DFT results

Q: What does r2SCAN+rVV10 give for monoclinic Sr6Zn2O in P21/c, No. 14?
A: The mass per unit volume is 3.68 g/cm^3, the ΔE vs. competing phases is 55 meV/atom, the crystal binding energy relative to isolated atoms is 2.69 eV per atom and the DOS at EF is 0.26 per eV per atom.